Calculations on a (210) slab of orthorhombic LiSrBi (Pnma) with r2SCAN yield a γ_surf of 0.58 J/m².